CoMn (space group P4/mmm) / PBEsol / crystal density 9.232 g/cc / nearest-neighbor distance averaged over all atoms 2.431 Å / cell length a 2.431 Å / c lattice constant 3.467 Å / average distance from the Co site to its 12 nearest neighbors 2.438 Å
RbBrI6 (space group R-3m) / PBEsol / crystal density 4.190 g/cc / nearest-neighbor distance averaged over all atoms 2.922 Å / cell length a 11.75 Å / c lattice constant 9.218 Å / average distance from the Rb site to its 6 nearest neighbors 3.576 Å